Q: What does r2SCAN give for Zr$_4$SiN$_2$H (space group Cmcm, no. 63)?
A: The computed bandgap is 0.00 eV.